DFT results

Compound & Space group & Case & Theory & Work function [eV] \\
\hline
orthorhombic Sc$_{2}$Nb$_{3}$Si$_{4}$ (100) surface & Pnma & Nb$_{3}$Si$_{2}$-terminated, with Si beneath & r2SCAN & 4.2 \\
tetragonal CaGa$_{2}$Al$_{2}$ (101) surface & I4/mmm & Ca-terminated, with Al beneath & r2SCAN & 2.5 \\
NdB4 & P4/mbm & (110) surface, ending in Nd2B2 over B & r2SCAN & 2.7 \\
hexagonal GdNi$_{4}$B (10$\bar{1}$1) surface & P6/mmm & Ni-terminated, with Ni and 2 Ni beneath & r2SCAN & 4.5 \\
tetragonal LaAu$_{3}$In$_{4}$ (001) surface & P4/mmm & terminated by 2 In, with Au beneath & r2SCAN & 4.1 \\
YPt2Si2 & P4/nmm & (001) surface, ending in Y over Si & r2SCAN & 2.6 \\
tetragonal Sr$_{2}$RhO$_{4}$ (101) surface & I4/mmm & O-terminated, with Sr beneath & r2SCAN & 4.3 \\
YZn3 & Pnma & (100) surface, ending in Zn over Zn & r2SCAN & 3.7 \\
monoclinic TiGeSi (010) surface & C2/c & Ge-terminated, with Ti beneath & r2SCAN & 4.6 \\
tetragonal Zr$_{4}$N$_{3}$ (101) surface & I4/mmm & terminated by a half-occupied layer of Zr, with ZrN beneath & r2SCAN & 2.6 \\
rhombohedral Cu$_{2}$Cr$_{3}$TaS$_{8}$ (10$\bar{1}$1) surface & R$\bar{3}$m & Cu-terminated, with 4 S beneath & r2SCAN & 6.0 \\
LaPd2In & P63/mmc & (0001) surface, ending in half a plane of La over Pd & r2SCAN & 2.0 \\
CsCl-type YbAg (111) surface & - & Ag-terminated, with Yb beneath & r2SCAN & 3.4 \\
rock-salt YSe (111) surface & - & Se-terminated, with Y beneath & r2SCAN & 4.9 \\
C15 LuFe$_{2}$ (111) surface & Fd$\bar{3}$m & terminated by a half-occupied layer of Fe, with Lu beneath & r2SCAN & 3.0 \\
YFeCoB2 & I-4m2 & (101) surface, ending in B over Fe & r2SCAN & 5.0 \\
hexagonal La$_{3}$FeSiS$_{7}$ (10$\bar{1}$1) surface & P6$_{3}$ & terminated by a half-occupied layer of S, with LaS beneath & r2SCAN & 4.3 \\
orthorhombic LaMgRh (100) surface & Pnma & Mg-terminated, with La beneath & r2SCAN & 3.0 \\
orthorhombic La$_{2}$NiRh$_{2}$ (010) surface & Cmce & La-terminated, with Rh beneath & r2SCAN & 2.6 \\
tetragonal Nb$_{3}$Si (101) surface & I$\bar{4}$ & Si-terminated, with Nb and 2 Nb beneath & r2SCAN & 4.2 \\
LaRhGe3 & I4mm & (100) surface, ending in LaRhGe3 over LaRhGe3 & r2SCAN & 4.0 \\
hexagonal Yb$_{2}$Pb (0001) surface & P6$_{3}$/mmc & YbPb-terminated, with Yb beneath & r2SCAN & 3.4 \\
orthorhombic Ho$_{3}$Ag$_{4}$Sn$_{4}$ (121) surface & Immm & Ag-terminated, with Sn beneath & r2SCAN & 4.2 \\
LaMo6Se4S4 & P1 & (010) surface, ending in La over S & r2SCAN & 3.1 \\
LaPt3Al2 & P6/mmm & (11-21) surface, ending in LaPt2Al2 over Pt & r2SCAN & 3.8 \\
tetragonal Mg$_{3}$Au$_{2}$Sn (100) surface & P4/mmm & terminated by 2 Au (out of Au$_{2}$Sn), with 3 Mg beneath & r2SCAN & 4.5 \\
orthorhombic Sm$_{3}$Ir$_{2}$Si$_{2}$ (010) surface & Cmcm & terminated by 2 Sm, with Ir beneath & r2SCAN & 2.3 \\
Rh2ZnGe & Fm-3m & (100) surface, ending in half a plane of ZnGe over 2 Rh & r2SCAN & 4.3 \\
hexagonal TiNiGa (10$\bar{1}$0) surface & P$\bar{6}$2m & Ga-terminated, with Ni beneath & r2SCAN & 4.7 \\
tetragonal La$_{3}$In$_{4}$Ge (110) surface & I4/mcm & terminated by 2 In, with La beneath & r2SCAN & 4.0 \\
monoclinic Ca$_{3}$Pd$_{7}$Si$_{4}$ (001) surface & C2/m & Pd-terminated, with Ca beneath & r2SCAN & 3.2 \\
Th3P4-type La$_{3}$Te$_{4}$ (100) surface & - & terminated by 2 Te, with 2 La beneath & r2SCAN+rVV10 & 3.4 \\